Calculated properties

| Compound | Space group | Case | Method | Result |
|---|---|---|---|---|
| Ti2FeCu | P4/mmm | - | PBEsol+DMFT | largest lasting moment of a d shell in the paramagnet 0.213 μB; largest instantaneous moment of a d shell 1.704 μB; mass enhancement of the quasiparticles 1.204 |
| CuGaTe2 | Pm | +1.6% isotropic strain within the (001) plane | DFT (LDA) | density of states within about 0.2 eV of the Fermi level 0.046 states/eV per atom |
| Ni12AlP3 | P4/mmm | +1.6% biaxial strain in the (100) plane | DFT (r2SCAN) | density of states within about 0.4 eV of the Fermi level 0.751 states/eV per atom; energy relative to the unstrained cell 4.717 meV/atom; mean in-plane stress, positive in tension 4.261 GPa |
| Ta3WB4 | Cm | ordered, space group Imm2 | DFT (r2SCAN) | density of states within about 0.4 eV of the Fermi level 0.261 states/eV per atom; energy relative to the Cm order 1.494 meV/atom |